Computed values

crystal  symmetry  case  theory  remark  result
elementary step CHCCH(O)CHCCH* + O* → CHCCHCH(O)CC* + OH* on Rh(100)  -  -  RPBE//rev-vdW-DF2  -  E_a relative to separately adsorbed reactants 1.48 eV
Al2O3 on In3GaZn2O8 (both amorphous)  -  Ga atom (bonded to 4 O at 1.81 to 1.87 Å; 3.4 Å from the defect's centre; 0.2 Å into the amorphous In3GaZn2O8 from the interface) at an O vacancy with added NH (charge +3; spin moment 1 μB; 1.0 Å into the amorphous In3GaZn2O8 from the interface) in a stack  PBEsol ΔSCF on HSE06 geometries  atoms' shifts narrowly missed their lab check; one small model of the interface; the mean of any spin-split line; includes a wider rearrangement of the stack; atoms move off their sites  Ga 2p binding energy shift relative to the average inside the defect-free amorphous In3GaZn2O8 0.56 eV
bare Cu(100)  -  O atom (in CO; bonded to C) of the adsorbed product of the step CoCp(CO)2 → Co(C5H5)(CO)* + CO*, coverage 0.99 per nm²  r2SCAN+rVV10  the product may have lower forms  bond length d(O-C) 1.18 angstrom; height along the surface normal, measured from the adsorbate-free slab's topmost heavy atom 2.5 angstrom
amorphous In-Ga-Zn-O (In:Ga:Zn = 1:1:2)  -  In atom (neighbours O at 2.09, 2.11, 2.16, 2.20 and 2.21 Å; nearest metal In at 3.03 Å; 6.34 Å from the defect) at an O vacancy with one H 3.1 Å away (charge 0; as H on metal; the missing O was bonded to 2 Ga and 1 Zn; the metals nearest to the vacant site are In at 1.9 Å, Zn at 2.2 Å, Ga at 2.7 Å, In at 3.0 Å and Ga at 3.1 Å)  DFT (r2SCAN)  a learned potential made the glass; it may ionize in a larger cell; this form is never the stable one in HSE06  s-projected atomic spin population (PAW sphere) 0.002 electrons; p-orbital spin population in the atom's PAW sphere 0.000 electrons; spin-up minus spin-down d occupation in the atom's PAW sphere 0.000 electrons
hydroxylated anatase TiO2(001) surface (4.7 terminal OH/nm²)  -  O atom (bonded to P, and to Ti of the surface) of intact adsorbed BuPO3H2, coverage = 0.78/nm2  r2SCAN+rVV10  the real surface's full reconstruction is left out  bond length d(O-P) 1.52 angstrom; oxygen–titanium bond distance to the surface 1.93 angstrom; height along the surface normal, measured from the adsorbate-free slab's topmost heavy atom 0.4 angstrom
InGaZnO4 (amorphous, quench rate = 3 K/ps)  -  Ga atom (with a share of the trapped electrons; neighbours O at 1.89, 1.89 and 1.99 Å; nearest metal Zn at 2.50 Å; 1.43 Å from the defect) at an O vacancy with one H 2.4 Å away (charge -1; as H on metal; the missing O was bonded to 2 Ga and 1 Zn; the metals nearest to the vacant site are Zn at 1.4 Å, Ga at 1.4 Å, Ga at 2.0 Å, Zn at 3.4 Å and Zn at 3.7 Å)  LAK ΔSCF on r2SCAN geometries  not checked against measurements; a learned potential made the glass; it may ionize in a larger cell; metals trap two of the electrons, and in HSE06 such forms are almost never as stable as charge +1; without the cell's charged background, about 0.2 eV higher per unit of positive charge  gallium 2p core-level binding energy minus its mean value in the film without defects -0.83 eV
HfN  Fm-3m  Os migration by the vacancy mechanism, on N's site, paired with a vacancy of N  PBEsol on r2SCAN geometries  not checked against measurements  vacancy–solute binding energy, positive for attraction 0.06 eV
an extra He atom in amorphous TaN  -  in one cell, at the most stable site, with nearby atoms N 2.36, N 2.40, N 2.48, N 2.53, N 2.57, N 2.63, Ta 2.81, Ta 2.81, Ta 2.89, Ta 3.00, Ta 3.08, Ta 3.13, Ta 3.22, Ta 3.36, Ta 3.36, Ta 3.37 Å away  DFT (r2SCAN)  a learned potential made the glass  helium vibrational wavenumber in the fixed host (lowest of three modes) 249 1/cm; second-highest of the three vibrational frequencies of He in the frozen host 404 1/cm; vibrational frequency ν_max of He (highest of 3 modes, fixed host) 502 1/cm
pristine Mo(110) slab  -  band of the rock of CH3 bonded to C (mixed with the wag of CH2 bonded to C and three Mo; C-C stretch of CH3 bonded to C; the higher in wavenumber of 2 such; one mode per cell) at the reacting site before the step Et* + H* → C2H6 (earlier: C2H6 dissociates at a bond to H), cell area 1.1 nm²  r2SCAN+rVV10  not checked against measurements  IR intensity per cell with the field normal to the surface 0.0 km/mol
second saddle point for aqueous scission of the Si-N bond in Si(NH2)2(OH)-NHSiH3 by the F⁻ anion (silicon nitride cluster model)  -  no further explicit waters, etchant at 1 mol/L, associative path; at this point: Si-N breaks and H transfer  ωB97M-V/SMD//B3LYP-D4  -  Si-N WBO (bond to leaving group) 0.15; IAO charge on the central Si atom 1.86 e; charge of the departing N atom in the intrinsic atomic orbital basis -1.24 e
O vacancy defect near the interface of an amorphous Al2O3 film with a β-Ga2O3(-201) substrate  -  3.3 Å into the β-Ga2O3 layer from interface 1, site with 3 gallium neighbours  hybrid DFT (HSE06)  one site in one model; a metastable level; this method missed its lab check  thermodynamic charge-state transition energy (+1/0) measured from the valence band top of amorphous Al2O3 2.17 eV; (+1/0) charge transition level below the CBM of amorphous Al2O3 3.26 eV
As segregated at the Σ7 (21-30)[0001] symmetric tilt grain boundary in hcp Ru  -  solute swapped for a Ru atom 1.1 Å from the plane of the boundary, one per 0.61 nm² of boundary area  DFT (r2SCAN)  this method missed its lab check  solute binding energy relative to a substitutional site in bulk Ru, negative if bound -0.99 eV
F interstitial in 4:2:3 (In:Ga:Zn) amorphous In-Ga-Zn oxide  -  mean of the values at the individual sites  hybrid DFT (HSE06)  a learned potential made the glass; not checked against measurements; a lower hop is often missed; one hop doesn't show how mobile it is  lowest F hopping barrier, q = -1 1.36 eV
amorphous In-Ga-Zn-O (In:Ga:Zn = 5:1:6)  -  In atom (bonded to 5 O; 3.84 Å from the defect) at an O vacancy holding one H (charge +1; as H on metal; the missing O was bonded to 4 Zn; nearest metals Zn at 1.9 Å, Zn at 1.9 Å, Zn at 1.9 Å, Zn at 2.2 Å and Ga at 3.4 Å)  HSE06 on r2SCAN geometries  such values missed their lab check, which had only other elements; a learned potential made the glass  C_Q (e²qQ/h) of ¹¹⁵In -226 MHz
oxygen vacancy in 3:1:2 amorphous In-Si-Zn oxide (In:Si:Zn cation ratio)  -  site-averaged, Fermi level at the conduction band minimum (n-type limit), ½O2 reference  HSE06 (relaxed in HSE06)  a learned potential made the glass; not checked against measurements  formation energy at charge +2 3.03 eV
one H atom captured in an O vacancy in a-InSnZnO_x (In:Sn:Zn = 1:1:1)  -  charge +1, with H bonded to Sn at 1.87 Å, Zn at 2.06 Å, Sn at 2.12 Å, and 2.55 Å from the nearest O  DFT (r2SCAN)  a learned potential made the glass; this method's wavenumbers just missed their lab check  frequency of the highest harmonic H mode 1374 1/cm; Bader charge of H -0.49 e